| crystal | case | functional | remark | share of the named motion in the band [%] |
|---|---|---|---|---|
| amorphous SiO2 with 4.1 OH per nm² | band of the bend of OH bonded to Si (mixed with the motion of the slab's own bonds; the lower in wavenumber of 2 such; one mode per cell) at the reacting site before the step O-H* + SiHCl3 → O-SiHCl2* + HCl, 1.5 nm² cell | r2SCAN+rVV10 | one small patch, and a learned potential made the glass; less sure, as it couples to atoms that were held | 70 |